Within r2SCAN with half a core hole, an O atom (neighbours Zn at 1.85 Å (which has 3 O), Ga at 1.92 Å (4 O), Zn at 2.14 Å (4 O), In at 2.41 Å (6 O); 1.92 Å from the defect) at an O vacancy (charge +2; the missing O was bonded to 1 Ga and 2 Zn; nearest metals Zn at 2.0 Å, Zn at 2.0 Å, Ga at 2.6 Å, Ga at 2.9 Å and In at 3.7 Å) in a-InGaZnO4 (1 eV smearing, energy calibration from the experimental ZnO peak position) (remark: such values missed their lab check; a learned potential made the glass; includes a lasting rearrangement of the glass) is found to have a leading-edge position of the O K-edge XAS at σ_abs = 0.25 Mb of 531.92 eV, a centre of gravity of the oxygen K-edge X-ray absorption spectrum over 528–548 eV of 539.06 eV, a location of the 1st of 3 maxima in the O K-edge absorption cross-section of 533.5 eV, an absorption peak position E_peak at the O K edge (peak 2 of 3) of 538.5 eV and an O K-edge XAS peak energy E_peak (3rd of 3) of 543.2 eV.
Within r2SCAN with a full core hole, an O atom (neighbours Ga at 1.86 Å (which has 5 O), Ga at 1.87 Å (4 O), In at 2.18 Å (5 O)) in amorphous In-Ga-Zn oxide (In:Ga:Zn = 1:3:2) (defect-free, quenched sample 3, 1 eV broadening, energy scale calibrated to ZnO's measured peak) (remark: such values missed their lab check; a learned potential made the glass) is found to have a leading-edge position of the O K-edge XAS at σ_abs = 0.25 Mb of 531.94 eV, a centre of gravity of the oxygen K-edge X-ray absorption spectrum over 528–548 eV of 538.66 eV, a location of the 1st of 3 maxima in the O K-edge absorption cross-section of 534.8 eV, an absorption peak position E_peak at the O K edge (peak 2 of 3) of 538.6 eV and an O K-edge XAS peak energy E_peak (3rd of 3) of 540.6 eV.
Within r2SCAN with half a core hole, an O atom (neighbours Zn at 1.96 Å (which has 4 O), In at 2.09 Å (6 O), In at 2.10 Å (6 O)) in a-In–Ga–Zn–O with cation ratio In:Ga:Zn = 2:1:1 (non-defective cell, melt-quench realization 2, spectrum broadened by 1 eV, photon energies calibrated using the experimental ZnO peak) (remark: such values missed their lab check; a learned potential made the glass) is found to have a leading-edge position of the O K-edge XAS at σ_abs = 0.25 Mb of 531.26 eV, a centre of gravity of the oxygen K-edge X-ray absorption spectrum over 528–548 eV of 538.38 eV, a location of the 1st of 3 maxima in the O K-edge absorption cross-section of 533.5 eV, an absorption peak position E_peak at the O K edge (peak 2 of 3) of 537.6 eV and an O K-edge XAS peak energy E_peak (3rd of 3) of 547.1 eV.
An O atom (neighbours In at 2.05 Å (which has 6 O), In at 2.07 Å (5 O), In at 2.09 Å (6 O)) in a-In–Ga–Zn–O with cation ratio In:Ga:Zn = 3:1:1 (non-defective cell, melt-quench realization 2, spectrum broadened by 1 eV, photon energies calibrated using the experimental ZnO peak) was studied in r2SCAN with half a core hole (remark: such values missed their lab check; a learned potential made the glass), where its leading-edge position of the O K-edge XAS at σ_abs = 0.25 Mb equals 531.27 eV, its centre of gravity of the oxygen K-edge X-ray absorption spectrum over 528–548 eV equals 538.75 eV, its location of the 1st of 4 maxima in the O K-edge absorption cross-section equals 533.0 eV, its absorption peak position E_peak at the O K edge (peak 2 of 4) equals 535.3 eV, its O K-edge XAS peak energy E_peak (3rd of 4) equals 538.0 eV and its O K-edge XAS peak position (4th of 4 peaks) equals 547.2 eV.
Within r2SCAN with half a core hole, an O atom (neighbours Ga at 1.83 Å (which has 4 O), In at 2.11 Å (5 O), In at 2.19 Å (6 O)) in amorphous In-Ga oxide (In:Ga = 3:1) (defect-free, quenched sample 1, 1 eV broadening, energy scale calibrated to ZnO's measured peak) (remark: such values missed their lab check; a learned potential made the glass) is found to have a leading-edge position of the O K-edge XAS at σ_abs = 0.25 Mb of 532.00 eV, a centre of gravity of the oxygen K-edge X-ray absorption spectrum over 528–548 eV of 538.58 eV, a location of the 1st of 3 maxima in the O K-edge absorption cross-section of 533.9 eV, an absorption peak position E_peak at the O K edge (peak 2 of 3) of 536.0 eV and an O K-edge XAS peak energy E_peak (3rd of 3) of 538.7 eV.
Within r2SCAN with a full core hole, an O atom (neighbours Ga at 1.84 Å (which has 4 O), Ga at 1.87 Å (4 O), Ga at 2.01 Å (5 O)) in a-Ga2O3 (non-defective cell, melt-quench realization 4, spectrum broadened by 1 eV, photon energies calibrated using the experimental ZnO peak) (remark: such values missed their lab check; a learned potential made the glass) is found to have a leading-edge position of the O K-edge XAS at σ_abs = 0.25 Mb of 532.71 eV, a centre of gravity of the oxygen K-edge X-ray absorption spectrum over 528–548 eV of 539.20 eV, a location of the 1st of 3 maxima in the O K-edge absorption cross-section of 534.2 eV, an absorption peak position E_peak at the O K edge (peak 2 of 3) of 539.1 eV and an O K-edge XAS peak energy E_peak (3rd of 3) of 546.0 eV.
An O atom (neighbours Ga at 1.91 Å (which has 5 O), Zn at 2.00 Å (4 O), In at 2.08 Å (5 O), Zn at 2.27 Å (5 O)) in a-In–Ga–Zn–O with cation ratio In:Ga:Zn = 1:2:1 (non-defective cell, melt-quench realization 3, spectrum broadened by 1 eV, photon energies calibrated using the experimental ZnO peak) was studied in r2SCAN with half a core hole (remark: such values missed their lab check; a learned potential made the glass), where its leading-edge position of the O K-edge XAS at σ_abs = 0.25 Mb equals 532.03 eV, its centre of gravity of the oxygen K-edge X-ray absorption spectrum over 528–548 eV equals 538.58 eV and its position of the only O K-edge absorption peak equals 537.2 eV.
An O atom (neighbours Ga at 1.82 Å (which has 4 O), Ga at 1.92 Å (5 O), Zn at 1.92 Å (4 O)) in a-In–Ga–Zn–O with cation ratio In:Ga:Zn = 2:1:2 (non-defective cell, melt-quench realization 1, spectrum broadened by 1 eV, photon energies calibrated using the experimental ZnO peak) was studied in r2SCAN with half a core hole (remark: such values missed their lab check; a learned potential made the glass), where its leading-edge position of the O K-edge XAS at σ_abs = 0.25 Mb equals 532.69 eV, its centre of gravity of the oxygen K-edge X-ray absorption spectrum over 528–548 eV equals 538.98 eV, its location of the 1st of 2 maxima in the O K-edge absorption cross-section equals 536.6 eV and its absorption peak position E_peak at the O K edge (peak 2 of 2) equals 538.5 eV.